Computed values

[HISS] (010)-oriented Sr2SbSnP surface (P2_1/m, #11), 13.2-Å-thick slab: theoretical smallest valence-to-conduction band gap at the same k-point = 0.897 eV
[PBEsol] K4Bi3SbS4Se4 (Cm, #8) (remark: doubtful): harmonic mean of the directional hole effective masses = 1.532 m_0
[HSEsol] (001)-oriented CoCu2Al8 surface (C2/m, #12), 9.9-Å-thick slab: DOS near E_F (about ±0.2 eV) = 0.206 states/eV per atom
[PET-MAD-S 1.6 (machine-learned potential)] Hf10Ge7 (P-31m, #162), point defect V_Ge^{0} (12-fold site), Ge-rich limit, 34-atom supercell: defect formation energy = 3.47 eV
[HSE06] SrRhGe3 (I4mm), (100) surface, 8.8 Å film: theoretical electronic band gap = 0.00 eV
[PBEsol] β-beryllium monoxide, point defect Pt_Be, Pt doping level: 3.12%: net spin magnetisation per cell = 2 μ_B, largest local spin magnetic moment μ_spin = 0.994 μ_B
[PET-OMat-S (machine-learned potential)] fluorite-type PtSn2 (Fm-3m), Ta substituting for Sn, 1 in 16: substitution energy E_sub = 0.21 eV
[HSE06] YZrAs (P4/nmm), (100) surface, 4.1 Å film (remark: doubtful: it includes the strain energy of another functional's geometry): surface energy γ = 1.43 J/m^2